Simulation summary

compound; system; theory; remark; result
gas-phase dissociative ionization e⁻ + Hf(NMe2)3(OMe) → Hf(NMe2)2(OMe) + NMe2⁺ + 2 e⁻; -; ωB97M-V//ωB97X-D3(BJ); "not checked against measurements; a ground state's spin is unsure; the ion is taken intact, though it has a lower isomer"; E_th (thermochemical, 0 K) 12.92 eV
amorphous SiO₂ terminated with free OH groups at 1.4 per nm²; etch step (*O)3SiF + HF(g) + HF(g) → (*O)2SiF2 + *OH + HF(g) (HF breaking the Si-O back bond, with a second HF as the proton's relay), 1.45 nm² slab cell, reaction at the Si with starting bonds of 1.58 Å to F and 1.62, 1.64 and 1.66 Å to O, of which the 1.66 Å one is cleaved; rev-vdW-DF2//r²SCAN+rVV10; "not checked against measurements; a lower adsorbed state, with the proton already passed, may exist; one patch of a glass that a learned potential made; one site of one small amorphous model; the surface is metastable, as it has a lower form"; energy change on co-adsorbing the two unreacted molecules (negative means bound) -1.17 eV